Calculated properties

formula, space group, functional, D(E) averaged from about 0.4 eV below to about 0.4 eV above E_F [states/eV per atom]
LuPd2Ag, C2/m, HSE06, 0.321